When Y4N2STe2 (C2/m) is calculated with DFT (LDA), the electron band mass is 0.56 m_e. We ran DFT-HSE06 on MgLi₂SiSe₄ (I-42m, #121) and found that its electron band mass is 0.25 m_e. When ordered Cs₂Ba₀.₅Sr₀.₅CdAs₂ (I-42m, #121) is calculated with DFT-r2SCAN, the electron band mass is 0.16 m_e. When Cu3AgZn2Zr2Se8 (C2) is calculated with DFT-PBEsol, the electron band mass is 0.61 m_e. When ordered W₀.₅Mo₀.₅S₀.₅Se₁.₅ (P2/m, #10) is calculated with rVV10 (remark: doubtful), the electron band mass is 0.63 m_e. We ran TM on Ca₂AgAu₃Ge₂S₄Se₄ (P2, #3) and found that its electron band mass is 0.33 m_e. We ran rVV10 on a sheet of SiBiTe3 (R-3) (1 layer) and found that its electron band mass is 0.12 m_e. When a sheet of Pb₄O₂SBr₂ (C2/m, #12) (2-layer-thick film) is calculated with DFT-HSE06, the electron band mass is 0.28 m_e. When a sheet of Sr₂ZnO₂I₂ (I4/mmm, #139) (3-layer-thick film) is calculated with r²SCAN+D3(BJ), the electron band mass is 0.37 m_e. When Hf2PtS2Se4 (Cm) is calculated with r²SCAN+D3(BJ), the electron band mass is 1.48 m_e. We ran DFT (LDA) on ordered AlAs₀.₂₅Sb₀.₇₅ (P3m1, #156) (remark: doubtful: the gap is so narrow that the bands may be inverted) and found that its electron band mass is 0.09 m_e. We ran r²SCAN+D3(BJ) on ordered Hf₀.₂Zr₀.₈S₀.₂Se₁.₈ (Cm, #8) (remark: doubtful) and found that its electron band mass is 0.53 m_e. We ran GLLB-SC on Sr3SiN3 (R-3) and found that its electron band mass is 1.64 m_e. When ordered GaTe₀.₂₅Se₀.₅S₀.₂₅ (Pm, #6) is calculated with DFT-r2SCAN, the electron band mass is 0.26 m_e. When AgZnPSO3 (P1) is calculated with LMBJ, the electron band mass is 0.46 m_e. We ran MS1 on CaY2Se4 (Imma) and found that its electron band mass is 0.42 m_e. We ran v2-sregTM on zinc aluminate (Cmcm, #63) and found that its electron band mass is 0.34 m_e. We ran DFT-PBEsol on CsHSe (R3m, #160) and found that its electron band mass is 0.32 m_e. When Al₄GaNP₄ (Imm2, #44) is calculated with DFT-r2SCAN, the electron band mass is 0.24 m_e. We ran HISS on TiMnPtAl (F-43m, #216) and found that its electron band mass is 1.05 m_e. When ordered Zn₀.₅Cd₀.₅SnO₃ (R3, #146) is calculated with mTASK, the electron band mass is 0.23 m_e. When ordered Hf₀.₅Ti₁.₅Ni₂GaBi (C2, #5) is calculated with DFT-PBEsol (remark: doubtful), the electron band mass is 0.69 m_e. When Al2Ga3N3As2 (C2) is calculated with DFT (LDA), the electron band mass is 0.12 m_e. When K₂TeI₄ (I4/mmm, #139) is calculated with DFT-r2SCAN, the electron band mass is 0.48 m_e. When a sheet of BaBi₂O₄ (R-3m, #166) (thickness 1 layer) is calculated with r²SCAN+D3(BJ), the electron band mass is 1.95 m_e. When antifluorite potassium polonide is calculated with DFT-PBEsol, the electron band mass is 0.24 m_e. We ran PBEsol+D3(BJ) on In₃GaAl₈As₁₂ (Cm, #8) and found that its electron band mass is 0.08 m_e. When CsRb2K2LiBi2 (R-3m) is calculated with AM05 (remark: doubtful: the gap is so narrow that the bands may be inverted), the electron band mass is 0.08 m_e. We ran DFT-HSE06 on LiSr4B3N6 (Im-3m) and found that its electron band mass is 0.38 m_e. When Ge₂SnF₈ (C2/m, #12) is calculated with r²SCAN+rVV10+SOC, the electron band mass is 1.24 m_e. When K₂HgGeSe₄ (I-42m, #121) is calculated with r²SCAN+SOC, the electron band mass is 0.47 m_e. When Bi₄Sb₂Se₉ (P-1, #2) is calculated with r²SCAN+D3(BJ), the electron band mass is 0.15 m_e.